Crystal; System; Functional; Remark; ⁶⁹Ga isotropic hyperfine coupling [MHz]; ⁶⁹Ga anisotropic hyperfine parameter b (A∥ = a + 2b) [MHz]
GaN; Au_i defect, charge +2, spin 1/2, about Cs symmetry, nucleus: Ga with 4 N at 1.88 to 2.22 Å, 1 Au at 2.33 Å and 3 Ga at 2.57 to 2.73 Å, part of the defect, 3.54 Å from the atom with the most spin; PBEsol on HSE06 geometries; the isotropic part lacks core polarization; 6.14; -0.68